Calculated properties

| compound | system | functional | remark | result |
|---|---|---|---|---|
| Ce-substituted ZrO₂ (monoclinic, P21/c) with a Ce cation fraction of 6.25% | in-plane lattice fixed to the polar phase's (001) plane at +2% biaxial strain, most stable orientation of this phase, one Zr₃₀Ce₂O₆₄ special quasirandom structure | DFT-PBEsol | not checked against measurements | energy relative to the polar Pca21 film -70.5 meV per formula unit |
| otherwise H-covered diamond(110) | reaction BH2* → BH* + H* (decomposition of an adsorbed fragment; the group's H moves to a surface C atom that is bonded to its site) at two bonded surface atoms (C-BH2 and bare C), periodic cell with a 1.07 nm² cross section | r²SCAN+rVV10 | other bonds change too; the surface rearranged as it relaxed; charges from the smooth valence density | Bader charge of the reacting C atom at the transition state -0.14 e; Bader charge of the reacting B atom at the transition state 1.48 e; Bader charge of the reacting H atom at the transition state -0.33 e |
| P_Ta substitutional defect in amorphous Ta₄N₅ | site-averaged | RPBE on r²SCAN geometries | not checked against measurements; a learned potential made the glass; only 1 site gave a value; sites were chosen for an easy hop of the host's atom | binding energy to a neighbouring Ta vacancy (positive if they attract) -0.12 eV; activation energy of the vacancy hop relative to Ta's own (barrier difference less binding) 0.41 eV |
| InGaZnO₄ in the amorphous phase | O atom (neighbours Ga at 1.80 Å (which has 3 O), Ga at 1.86 Å (5 O), Zn at 2.00 Å (4 O); 3.19 Å from the defect) at an O vacancy holding one H (charge 0; as H on metal; the missing O was bonded to 2 Ga and 1 Zn; nearest metals Ga at 1.7 Å, Ga at 1.8 Å, Zn at 2.0 Å, Zn at 3.8 Å and In at 3.8 Å) | DFT-r2SCAN | a learned potential made the glass; it may ionize in a larger cell; this form is never the stable one in HSE06 | net s spin on the atom (in its PAW sphere) 0.007 electrons; net p spin on the atom (in its PAW sphere) 0.073 electrons |